{"formula": "Al4TiGeO10", "sg": "Amm2", "xc": "PBEsol", "formation energy per atom [eV/atom]": -2.82}
{"formula": "In7As4Sb3", "sg": "R3m", "xc": "GAM", "formation energy per atom [eV/atom]": -0.07}
{"formula": "CaCl2-type RuO2", "xc": "RPA@r2SCAN", "formation energy per atom [eV/atom]": -1.04, "measured": "RuO2 (tetragonal, P42/mnm): formation enthalpy = -305 kJ/mol (298 K)"}
{"formula": "Cu2SnSb", "sg": "R3m", "xc": "r2SCAN", "formation energy per atom [eV/atom]": 0.17}
{"formula": "FeAg2Cu", "sg": "P4/mmm", "xc": "r2SCAN", "formation energy per atom [eV/atom]": 0.27}
{"formula": "Cs2MgSnCl6", "sg": "Fm-3m", "xc": "r2SCAN", "formation energy per atom [eV/atom]": -1.93}
{"formula": "CsInCdBr6", "sg": "P312", "xc": "LAK", "remark": "doubtful: it includes the strain energy of another functional's geometry", "formation energy per atom [eV/atom]": -1.46}
{"formula": "WCu2", "sg": "I4/mmm", "xc": "BEEF-vdW", "formation energy per atom [eV/atom]": 0.28}